chlorine-doped 2H-MoS2 (P63/mmc) at a doping level of 3.7×10²⁰ atoms/cm³ (1% S-site substitution), bulk vdW solid, neutral dopant array, undoped-host lattice parameters from r2SCAN+rVV10, site point group m, SOC off; TASK on r²SCAN+rVV10 geometries (remark: not checked against measurements; another form is close in energy, and other methods may prefer it); calculated lowest majority-spin in-gap impurity band centre, E − E_VBM: 0.74 eV; calculated E_min(IB, majority spin) − E_VBM for the lowest in-gap impurity band: 0.72 eV; calculated E_top − E_VBM of the lowest majority-spin in-gap impurity band: 0.76 eV; fractional occupation of the lowest-energy majority-spin impurity band in the gap: 100 %; Cl character of the lowest majority spin in-gap impurity band: 9 %; chlorine-neighbour weight of the lowest majority-spin impurity band in the gap: 62 %
InP (F-43m) with Ti on 3.12% of the In sites (6.1×10²⁰ cm⁻³), periodic array of neutral dopants, at the undoped r2SCAN+rVV10 lattice, site symmetry -42m, no spin-orbit coupling; TASK on r²SCAN geometries (remark: not checked against measurements; another form is close in energy, and other methods may prefer it); calculated lowest majority-spin in-gap impurity band centre, E − E_VBM: 0.82 eV; calculated E_min(IB, majority spin) − E_VBM for the lowest in-gap impurity band: 0.80 eV; calculated E_top − E_VBM of the lowest majority-spin in-gap impurity band: 0.87 eV; fractional occupation of the lowest-energy majority-spin impurity band in the gap: 100 %; Ti character of the lowest majority spin in-gap impurity band: 78 %; titanium-neighbour weight of the lowest majority-spin impurity band in the gap: 5 %
manganese-doped 2H-WSe2 (P63/mmc) at a doping level of 6.7×10²⁰ atoms/cm³ (4.17% W-site substitution), bulk van der Waals crystal, ordered neutral dopants, lattice fixed at undoped-host r2SCAN+rVV10 values, mm2 (C2v) site, without spin-orbit coupling; TASK on r²SCAN+rVV10 geometries (remark: not checked against measurements; another form is close in energy, and other methods may prefer it; the valence band edge is ill-defined); calculated lowest majority-spin in-gap impurity band centre, E − E_VBM: 0.26 eV; calculated E_min(IB, majority spin) − E_VBM for the lowest in-gap impurity band: 0.19 eV; calculated E_top − E_VBM of the lowest majority-spin in-gap impurity band: 0.29 eV; fractional occupation of the lowest-energy majority-spin impurity band in the gap: 100 %; Mn character of the lowest majority spin in-gap impurity band: 9 %; manganese-neighbour weight of the lowest majority-spin impurity band in the gap: 14 %
cubic SiC (3C, F-43m) doped with 7.6×10²⁰ cm⁻³ O (1.56% of the Si sites), non-SOC calculation, ordered array of charge-neutral dopants, local symmetry C2v, undoped lattice constants from r2SCAN; LAK on r²SCAN geometries (remark: not checked against measurements); calculated lowest majority-spin in-gap impurity band centre, E − E_VBM: 0.15 eV; calculated E_min(IB, majority spin) − E_VBM for the lowest in-gap impurity band: 0.04 eV; calculated E_top − E_VBM of the lowest majority-spin in-gap impurity band: 0.25 eV; fractional occupation of the lowest-energy majority-spin impurity band in the gap: 100 %; O character of the lowest majority spin in-gap impurity band: 16 %; oxygen-neighbour weight of the lowest majority-spin impurity band in the gap: 41 %